DFT results

1. Ag_4 on clean Si(100)-p(2×2) with buckled dimers, putative global minimum, unreacted with the surface: rev-vdW-DF2 (remark: the same calculation in r2SCAN+rVV10 missed its lab check) per-atom energy with the bulk metal as zero 0.18 eV, average binding energy per atom of the supported cluster, free-atom reference (positive = bound) 2.59 eV, fragmentation energy, N → 2 + 2 atoms, both fragments adsorbed 0.44 eV
2. TiF₄/Al(C₂H₅)₃ thermal ALD process for TiAl on Al-terminated γ-TiAl(110), doses: 10 Pa for 2 s then 100 Pa for 10 s, with 5 s purges: a mean-field microkinetic model on optB88-vdW//rev-vdW-DF2 (worse than guessing on published processes) (remark: this model missed its lab check; saturation is unsure, as dense layers rebuild the surface; self-limited growth, with solid TiC favoured) net GPC (Al, 200 °C) 1.4 atoms/nm², net GPC (Ti, 200 °C) 1.6 atoms/nm²
3. B1 titanium carbide, (110) single crystal, in-plane transport perpendicular to [11̄0], fully diffuse surface scattering (p = 0): r2SCAN + a Boltzmann size-effect model (remark: not checked against measurements; its bulk resistivity comes from a calculation that missed its lab check) resistivity at 295 K for a film thickness of 5 nm 26.3 μΩ·cm, resistivity at 295 K for a film thickness of 10 nm 19.8 μΩ·cm, resistivity at 295 K for a film thickness of 20 nm 15.9 μΩ·cm
4. bare, unpassivated NiSi(010) (space group No. 62, Pnma setting, b shortest), N atom (bonded to O, and to Si and Ni of the surface) of intact adsorbed NO, surface concentration Γ = 0.89 nm⁻²: RPBE ΔSCF on r2SCAN+rVV10 geometries (remark: not checked against measurements; the thin slab distorts; the surface is metastable, as it has a lower form; at best metastable, as a reacted form is lower) ΔBE(N 1s) vs. N bonded to 3 H in gas-phase NH₃, after adding the work function Φ of the adsorbate-free surface -3.03 eV
5. aluminum nitride (P6₃mc, no. 186), ordered alloy with silicon at a site fraction x = 1/8 on the nitrogen sublattice, wurtzite-type, uncharged Al₈N₇Si cell in space group P3m1, under pure shear stress along [1̄21̄0] on (101̄0), remaining stresses relaxed: DFT-r2SCAN (remark: not checked against measurements; earlier instabilities weren't tested) ideal shear strength (ISS) taken as the first peak in true stress 12.9 GPa, engineering shear strain γ at the ideal shear strength 27.4 %, Δτ_ideal/τ_ideal(pure host) -35.1 %
6. otherwise clean Si(001)-2×1 with one Ga atom at the nearest like top-layer site not bonded to the site, reaction Cl* + H* → HCl(g) (recombinative desorption) at neighbouring atoms of two dimers in one row (Si-Cl and Si-H), A = 2.36 nm² per surface cell: r2SCAN+rVV10 ZPE contribution to the reaction energy, taken to the separated products -0.09 eV
7. in-layer C interstitial defect in free-standing ML 1T-HfS₂: rev-vdW-DF2 (remark: the same atoms are lower as another defect; not checked against measurements) binding energy of the free neutral atom to the sheet (positive if bound) 3.91 eV
8. fcc Cu(100) with one adsorbed F atom per cell, 102 Å² surface cell: PBEsol + Boltzmann transport (remark: the same calculation in r2SCAN missed its lab check) drift-momentum loss fraction 1 − p on electron scattering (specular = 0) 0.160, excess resistivity × film thickness per surface, thick-film limit 1.84 μΩ cm nm, diffuse scattering cross-section per defect, σ_diff 15.7 Å², Δ(ρt) relative to the clean surface, per defect per nm² 1.81 μΩ cm nm
9. an isolated pair of neutral Zn and I atoms, lowest electronic state found, positive if the I end is positive: scalar-relativistic r2SCAN permanent dipole moment (PDM) at R = 0.3 Å -1.53 D, permanent dipole moment (PDM) at R = 0.35 Å -0.02 D, permanent dipole moment (PDM) at R = 0.4 Å -1.42 D, permanent dipole moment (PDM) at R = 0.45 Å 0.42 D, permanent dipole moment (PDM) at R = 0.5 Å -0.62 D, permanent dipole moment (PDM) at R = 0.6 Å -3.03 D
10. gaseous SeCl(SMe), name: chloro(methanethiolato)selenium: r2SCAN-D4//ωB97X-D3(BJ) (remark: not checked against measurements) VIE 8.80 eV, ionization energy (adiabatic) 8.42 eV, vertical electron affinity 0.47 eV, adiabatic electron affinity 1.76 eV, anion vertical detachment energy 2.78 eV
11. Er-doped polar orthorhombic ZrO₂ (Pca2₁) with Er on 12.5% of cation sites and charge-compensating vacancies on 3.12% of O sites, zero stress, one Zr₂₈Er₄O₆₂ special quasirandom structure (SQS): r2SCAN+rVV10 (remark: a more distorted form of the stress-free polar phase is lower) effective coordination number (ECN) of Er 6.8, mean Er bond length 2.287 Å, effective coordination number (ECN) of Zr 6.5, mean Zr bond length 2.137 Å, effective coordination number (ECN) of O 3.3, mean O bond length 2.148 Å
12. SiH₃I/C49-TiSi₂(021) (Si-terminated, a < c < b): rev-vdW-DF2 (remark: some starts fell apart, so it may be short-lived) shortest Si–Ti bond length between adsorbate and surface 3.00 Å, shortest H–Ti bond length between adsorbate and surface 1.90 Å, length of the longest Si-H bond within the adsorbed species 1.56 Å, internal Si-I bond length of the adsorbate 2.48 Å